At the MACE-MPA-0 (machine-learned potential) level, the (11-20) surface of W6Mo (R-3) (17.9 Å film) shows a γ_surf of 3.53 J/m2. At the GGA-PBE level, a (110)-oriented surface of B20 nickel monosilicide (9.5 Å thick layer) (remark: doubtful: it includes the strain energy of another functional's geometry) shows a γ_surf of 0.89 J/m2. According to r2SCAN meta-GGA, a (111)-oriented surface of InPd3 (Pm-3m, #221) (9.1 Å thick layer) (remark: doubtful: it includes the strain energy of another functional's geometry) has a γ_surf of 1.18 J/m2. According to GGA-PBEsol, a (001)-oriented surface of diiron silicide (I4/mmm, #139) (8.8 Å thick layer) has a γ_surf of 3.16 J/m2. At the r2SCAN meta-GGA level, a (001)-oriented surface of NbNiO4 (P2/c, #13) (5.0 Å thick layer) shows a γ_surf of 1.12 J/m2. Measurements on TiO2 (rutile, P42/mnm) find a mean surface energy of 2.2 J/m² (calorimetry). According to SCAN, a (001)-oriented surface of titanium dioxide-II (Pbcn, #60) (4.9 Å thick layer) (remark: doubtful: it includes the strain energy of another functional's geometry) has a γ_surf of 1.19 J/m2. According to PET-OMat-S (machine-learned potential), a (100)-oriented surface of MoW (Cmmm, #65) (7.9 Å thick layer) has a γ_surf of 3.59 J/m2. According to GGA-PBEsol, a (010)-oriented surface of D011 nickel trialuminide (3.7 Å thick layer) has a γ_surf of 1.85 J/m2. At the PET-OMat-S (machine-learned potential) level, a (11-20)-oriented surface of Pb5S3Se2 (R-3m, #166) (6.3 Å thick layer) shows a γ_surf of 0.50 J/m2. According to r2SCAN meta-GGA, a (010)-oriented surface of W2GeSi3 (Amm2, #38) (11.5 Å thick layer) has a γ_surf of 2.27 J/m2. According to r2SCAN meta-GGA, a (001)-oriented surface of PdCoSi2 (P21, #4) (13.8 Å thick layer) (remark: doubtful: it includes the strain energy of another functional's geometry) has a γ_surf of 1.23 J/m2. At the r2SCAN meta-GGA level, the (001) surface of CdSb (Pbca) (13.1 Å film) (remark: doubtful: it includes the strain energy of another functional's geometry) shows a γ_surf of 0.32 J/m2. At the DFT-LDA level, a (11-20)-oriented surface of ZrSiC2 (R3m, #160) (4.9 Å thick layer) (remark: doubtful: it includes the strain energy of another functional's geometry) shows a γ_surf of 1.90 J/m2. According to GGA-PBE, a (10-10)-oriented surface of ZrHf (R-3m, #166) (3.6 Å thick layer) has a γ_surf of 1.73 J/m2. According to GGA-PBEsol, a (10-10)-oriented surface of cesium dichloroiodide (R-3m, #166) (5.4 Å thick layer) has a γ_surf of 0.10 J/m2. At the PET-OMat-S (machine-learned potential) level, the (10-10) surface of Nb2C (P-3m1) (5.4 Å film) shows a γ_surf of 2.68 J/m2. According to MACE-MPA-0 (machine-learned potential), a (10-10)-oriented surface of BiIn2Te3 (P-3m1, #164) (11.5 Å thick layer) has a γ_surf of 0.21 J/m2. At the rigid-ion Morse (force field) level, a (11-20)-oriented surface of ZnMg3O4 (R-3m, #166) (4.5 Å thick layer) shows a γ_surf of 2.03 J/m2. At the GGA-PBEsol level, the (100) surface of FeCoPt (Imm2) (3.9 Å film) shows a γ_surf of 2.47 J/m2. At the DFT-LDA level, the (110) surface of rock-salt CaTe (Fm-3m) (11.1 Å film) shows a γ_surf of 0.78 J/m2. At the CHGNet 0.3.0 (machine-learned potential) level, the (100) surface of MgCdHg3S5 (Imm2) (4.1 Å film) shows a γ_surf of 0.14 J/m2. According to AM05, a (001)-oriented surface of SnNiCu2 (Cmcm, #63) (6.5 Å thick layer) has a γ_surf of 1.53 J/m2. At the GGA-PBEsol level, a (10-10)-oriented surface of delta′-niobium nitride (P63/mmc, #194) (10.2 Å thick layer) shows a γ_surf of 2.59 J/m2. At the RPBE level, the (10-10) surface of Sc2GaN3 (P-3m1) (10.8 Å film) (remark: doubtful: it includes the strain energy of another functional's geometry) shows a γ_surf of 2.62 J/m2. Measurements on Mo (bcc, Im-3m) find a mean surface energy of 2.2 J/m². At the PET-OMat-S (machine-learned potential) level, a (111)-oriented surface of molybdenum (Im-3m, #229) (7.3 Å thick layer) shows a γ_surf of 3.07 J/m2. In the lab, the (110) surface of GaP (F-43m) shows a surface energy of 1.9 J/m² (zinc-blende, (110) face). At the GGA-PBEsol level, a (110)-oriented surface of zinc-blende gallium phosphide (F-43m, #216) (13.5 Å thick layer) shows a γ_surf of 0.89 J/m2. In the lab, Cu (Fm-3m) shows a mean surface energy of 1.7 J/m² (approximate, solid-vapour). At the GGA-PBEsol level, a (110)-oriented surface of copper (Fm-3m, #225) (13.9 Å thick layer) shows a γ_surf of 1.86 J/m2. At the GGA-PBE level, a (0001)-oriented surface of hexagonal PrH3O3 (7.5 Å thick layer) shows a γ_surf of 0.51 J/m2. At the optB86b-vdW level, a (001)-oriented surface of orthorhombic CuSrO2 (6.0 Å thick layer) (remark: doubtful: it includes the strain energy of another functional's geometry) shows a γ_surf of 1.15 J/m2. At the optB88-vdW level, a (100)-oriented surface of InSc5N6 (C2/m, #12) (14.3 Å thick layer) (remark: doubtful: it includes the strain energy of another functional's geometry) shows a γ_surf of 2.97 J/m2. According to GGA-PBEsol, a (010)-oriented surface of FeSbS (P21/c, #14) (11.7 Å thick layer) (remark: doubtful) has a γ_surf of 1.22 J/m2. According to MACE-MPA-0 (machine-learned potential), a (100)-oriented surface of ThHfSi2O8 (I-4m2, #119) (6.9 Å thick layer) has a γ_surf of 0.73 J/m2.